We ran DFT-PBEsol on Pb$_{Ag}$ in NaAgIn$_2$Te$_4$ (space group I$\bar{4}$) (1/4 substitution) and found that its substitution energy is 0.68 eV.

We ran DFT-PBEsol on Ru$_{Ir}$ in CaZrIr$_4$Si$_4$ (space group P4/mmm) (1/12 substitution) and found that its substitution energy is 0.38 eV.

When Hg substituting for Al (next to 5 Al, 2 Rh and 2 Ti) in Ti2RhCuAl8 (space group P4/mmm) (1 in 16) is calculated with BLYP (remark: doubtful: it includes the strain energy of another functional's geometry), the substitution energy is 0.35 eV.

When As$_{O}$ (site 2 of 3) in Ba$_6$O$_5$F (space group C2/m) (1/15 substitution) is calculated with MACE-MPA-0 (machine-learned potential), the substitution energy is 4.05 eV.

We ran r²SCAN+D3(BJ)-ATM on Ge substituting for Si in SrIrSi (space group P213) (1 in 8) and found that its substitution energy is 0.36 eV.

When Br$_{Te}$ in Y$_5$Te (space group P4/mmm) (1/4 substitution) is calculated with r²SCAN+D3(BJ)-ATM, the substitution energy is 0.73 eV.

When Te$_{Se}$ (site 1 of 2) in Pb$_8$S$_5$Se$_3$ (space group P2/m) (1/6 substitution) is calculated with r²SCAN+rVV10 (remark: doubtful: it includes the strain energy of another functional's geometry), the substitution energy is 0.62 eV.

When N$_{C}$ in Ti$_3$PtC$_2$ (space group P6$_3$/mmc) (1/16 substitution) is calculated with TM (remark: doubtful: it includes the strain energy of another functional's geometry), the substitution energy is -1.97 eV.

We ran DFT-PBEsol on Pb$_{Ti}$ (8-fold site) in Ti$_5$Sn$_3$ (space group P6$_3$/mcm) (1/20 substitution) and found that its substitution energy is 3.04 eV.

We ran N12 on Br$_{O}$ (next to 1 Cu) in distrontium copper trioxide (space group Immm) (1/15 substitution) and found that its substitution energy is 2.64 eV.

When Mg$_{Li}$ in Cs$_2$LiPO$_4$ (space group Cmc2$_1$) (1/4 substitution) is calculated with PET-OMat-S+D3(BJ) (machine-learned potential), the substitution energy is 0.53 eV.

When Ti$_{Y}$ in LaYRu$_2$Si$_2$ (space group P4mm) (1/4 substitution) is calculated with rMS-RPBEl (remark: doubtful: it includes the strain energy of another functional's geometry), the substitution energy is 0.86 eV.